First-principles data

Q: What does r²SCAN give for NbWMn6 (P4/mmm) (remark: the magnetic order is undecided)?
A: The maximum magnetic moment on an individual atom is 3.78 Bohr magnetons, the net magnetization is 0.98 T, the magnitude of the spin polarization at the Fermi level is 2 % and the ferromagnetic stabilization energy relative to the lowest competing magnetic order is -56 meV per magnetic atom.

Task: estimate the r2SCAN+rVV10 result for monoclinic silver gold neptunium selenide (AgAu₂NpSe₆) (C2/m, no. 12) (remark: the magnetic order is undecided).
Answer: maximum magnetic moment on an individual atom 3.05 Bohr magnetons, net magnetization 0.00 T and magnitude of the spin polarization at the Fermi level 0.00 %

Task: estimate the r²SCAN result for Mg2Fe2Se5 (C2/m).
Answer: maximum magnetic moment on an individual atom 3.58 Bohr magnetons, net magnetization 0.00 T and ferromagnetic stabilization energy relative to the lowest competing magnetic order -350 meV per magnetic atom

Task: estimate the r2SCAN+U result for Cu4FeGa3Rh2O11 (P3m1).
Answer: maximum magnetic moment on an individual atom 4.00 Bohr magnetons and ferromagnetic stabilization energy relative to the lowest competing magnetic order -9 meV per magnetic atom

Q: What does r²SCAN give for tetragonal Cs₄ScMg₃Mn₄Bi₈ (P4₂/mmc, no. 131)?
A: The maximum magnetic moment on an individual atom is 4.36 Bohr magnetons, the net magnetization is 0.28 T, the magnitude of the spin polarization at the Fermi level is 100 % and the ferromagnetic stabilization energy relative to the lowest competing magnetic order is 44 meV per magnetic atom.

Task: estimate the r2SCAN+U result for Ti2GeO3 (C2).
Answer: maximum magnetic moment on an individual atom 0.63 Bohr magnetons and net magnetization 0.00 T

Task: estimate the r2SCAN+rVV10 result for NbS₃-HP.
Answer: maximum magnetic moment on an individual atom 0.51 Bohr magnetons, net magnetization 0.00 T and magnitude of the spin polarization at the Fermi level 0.00 %

Q: What does r2SCAN+U give for trigonal lutetium copper cobalt oxide (LuCuCo₂O₄) (P-3m1, no. 164)?
A: The maximum magnetic moment on an individual atom is 2.48 Bohr magnetons, the net magnetization is 0.00 T and the ferromagnetic stabilization energy relative to the lowest competing magnetic order is -32 meV per magnetic atom.

Task: estimate the r2SCAN+rVV10 result for orthorhombic titanium manganese gold phosphide (TiMnAuP) (Pmm2, no. 25).
Answer: maximum magnetic moment on an individual atom 4.19 Bohr magnetons, net magnetization 0.00 T, magnitude of the spin polarization at the Fermi level 0.00 % and ferromagnetic stabilization energy relative to the lowest competing magnetic order -121 meV per magnetic atom

Task: estimate the r²SCAN result for hexagonal scandium boride (Sc₃B) (P-6m2, no. 187) (remark: the magnetic order is undecided).
Answer: maximum magnetic moment on an individual atom 0.46 Bohr magnetons, net magnetization 0.24 T, magnitude of the spin polarization at the Fermi level 11 % and ferromagnetic stabilization energy relative to the lowest competing magnetic order 0.0 meV per magnetic atom

Q: What does r²SCAN give for triclinic Sr₂CuNiCoFeN₄ (P-1, no. 2)?
A: The maximum magnetic moment on an individual atom is 2.67 Bohr magnetons, the net magnetization is 0.00 T and the magnitude of the spin polarization at the Fermi level is 0.00 %.

Task: estimate the r2SCAN+rVV10 result for monoclinic zinc chromium sulfide (Zn₂CrS₄) (P2₁/m, no. 11) (remark: the magnetic order is undecided).
Answer: maximum magnetic moment on an individual atom 2.84 Bohr magnetons, net magnetization 0.26 T and ferromagnetic stabilization energy relative to the lowest competing magnetic order 0.0 meV per magnetic atom

Q: What does r²SCAN give for FeGa2Sn (Pnma)?
A: The maximum magnetic moment on an individual atom is 2.03 Bohr magnetons, the net magnetization is 0.29 T, the magnitude of the spin polarization at the Fermi level is 34 % and the ferromagnetic stabilization energy relative to the lowest competing magnetic order is 5 meV per magnetic atom.

Q: What does r²SCAN give for CrGe3 (Cmmm)?
A: The maximum magnetic moment on an individual atom is 3.24 Bohr magnetons, the net magnetization is 0.00 T and the magnitude of the spin polarization at the Fermi level is 3 %.

Task: estimate the r2SCAN+U result for Fe3O4 (P41).
Answer: maximum magnetic moment on an individual atom 3.92 Bohr magnetons, net magnetization 0.62 T and ferromagnetic stabilization energy relative to the lowest competing magnetic order -201 meV per magnetic atom
Experimentally, Fe3O4 (Fd-3m) has an ordered moment of 3.6 μB (single crystal, for Fe, 298 K, B (octahedral) site, possibly 1.2% Ti, room temperature uncertain). Experimentally, Fe3O4 (inverse spinel, Fd-3m) has a saturation magnetisation of 0.603 T (saturation).

Task: estimate the r²SCAN result for cubic NbFe₂ intermetallic (Fd-3m, no. 227).
Answer: maximum magnetic moment on an individual atom 2.50 Bohr magnetons, net magnetization 1.26 T, magnitude of the spin polarization at the Fermi level 47 % and ferromagnetic stabilization energy relative to the lowest competing magnetic order 18 meV per magnetic atom

Task: estimate the r2SCANh result for MnHfO3 (R-3).
Answer: maximum magnetic moment on an individual atom 4.22 Bohr magnetons, net magnetization 0.00 T and ferromagnetic stabilization energy relative to the lowest competing magnetic order -13 meV per magnetic atom

Task: estimate the r2SCAN+U result for TiNb2O4 (P-1).
Answer: maximum magnetic moment on an individual atom 0.70 Bohr magnetons, net magnetization 0.09 T and ferromagnetic stabilization energy relative to the lowest competing magnetic order 10 meV per magnetic atom

Q: What does r²SCAN give for rhombohedral Ca₃Ru intermetallic (R-3m, no. 166) (remark: the magnetic order is undecided)?
A: The maximum magnetic moment on an individual atom is 0.03 Bohr magnetons, the net magnetization is 0.01 T and the magnitude of the spin polarization at the Fermi level is 5 %.

Q: What does r²SCAN give for hexagonal Nb₂MnFe₃ intermetallic (P6₃/mmc, no. 194)?
A: The maximum magnetic moment on an individual atom is 2.79 Bohr magnetons, the net magnetization is 0.30 T, the magnitude of the spin polarization at the Fermi level is 5 % and the ferromagnetic stabilization energy relative to the lowest competing magnetic order is -48 meV per magnetic atom.

Q: What does r2SCAN+U give for orthorhombic iron oxide (Fe₁₁O₁₆) (Cmc2₁, no. 36)?
A: The maximum magnetic moment on an individual atom is 3.91 Bohr magnetons, the net magnetization is 0.56 T and the ferromagnetic stabilization energy relative to the lowest competing magnetic order is -218 meV per magnetic atom.

Task: estimate the r²SCAN result for monoclinic sodium nickel aluminum oxide (Na₁₀Ni₇Al₁₂O₃₆) (C2, no. 5) (remark: the magnetic order is undecided).
Answer: maximum magnetic moment on an individual atom 1.67 Bohr magnetons, net magnetization 0.03 T and ferromagnetic stabilization energy relative to the lowest competing magnetic order 0.0 meV per magnetic atom

Q: What does r²SCAN give for Mn2GaSi (I4/mmm)?
A: The maximum magnetic moment on an individual atom is 3.12 Bohr magnetons, the net magnetization is 0.00 T, the magnitude of the spin polarization at the Fermi level is 0.00 % and the ferromagnetic stabilization energy relative to the lowest competing magnetic order is -99 meV per magnetic atom.

Task: estimate the r2SCAN+rVV10 result for triclinic NbPTe₃Se (P1, no. 1) (remark: the magnetic order is undecided).
Answer: maximum magnetic moment on an individual atom 0.44 Bohr magnetons, net magnetization 0.05 T, magnitude of the spin polarization at the Fermi level 16 % and ferromagnetic stabilization energy relative to the lowest competing magnetic order 0.0 meV per magnetic atom

Q: What does r2SCAN+U+rVV10 give for Mn3Si2O9 (Cm) (remark: the magnetic order is undecided)?
A: The maximum magnetic moment on an individual atom is 3.29 Bohr magnetons, the net magnetization is 0.22 T and the ferromagnetic stabilization energy relative to the lowest competing magnetic order is -5 meV per magnetic atom.

Q: What does r²SCAN give for tetragonal manganese boride (Mn₃B) (P4₂/n, no. 86) (remark: the magnetic order is undecided)?
A: The maximum magnetic moment on an individual atom is 2.90 Bohr magnetons, the net magnetization is 0.34 T and the magnitude of the spin polarization at the Fermi level is 4 %.

Q: What does r²SCAN give for orthorhombic cerium manganese selenide (CeMnSe₃) (Pnma, no. 62) (remark: the magnetic order is undecided)?
A: The maximum magnetic moment on an individual atom is 4.02 Bohr magnetons, the net magnetization is 0.49 T and the magnitude of the spin polarization at the Fermi level is 100 %.

Q: What does r2SCAN+rVV10 give for triclinic Pd₂O(SO₄) (P-1, no. 2) (remark: the magnetic order is undecided)?
A: The maximum magnetic moment on an individual atom is 0.40 Bohr magnetons, the net magnetization is 0.00 T and the magnitude of the spin polarization at the Fermi level is 0.00 %.

Task: estimate the r²SCAN result for monoclinic CaMnGeO₅ (C2/c, no. 15).
Answer: maximum magnetic moment on an individual atom 2.38 Bohr magnetons, net magnetization 0.00 T and ferromagnetic stabilization energy relative to the lowest competing magnetic order -39 meV per magnetic atom

Task: estimate the r²SCAN result for orthorhombic VCo₃Be₂ intermetallic (Pmma, no. 51).
Answer: maximum magnetic moment on an individual atom 0.65 Bohr magnetons, net magnetization 0.00 T and magnitude of the spin polarization at the Fermi level 0.00 %

Q: What does r²SCAN give for tetragonal titanium silicide (Ti₃Si) (P4₂/n, no. 86)?
A: The maximum magnetic moment on an individual atom is 0.60 Bohr magnetons, the net magnetization is 0.00 T, the magnitude of the spin polarization at the Fermi level is 0.00 % and the ferromagnetic stabilization energy relative to the lowest competing magnetic order is -18.8 meV per magnetic atom.

Task: estimate the r2SCAN+rVV10 result for trigonal aluminum vanadium telluride (Al₂VTe₄) (P-3m1, no. 164).
Answer: maximum magnetic moment on an individual atom 2.56 Bohr magnetons, net magnetization 0.00 T and ferromagnetic stabilization energy relative to the lowest competing magnetic order -6.4 meV per magnetic atom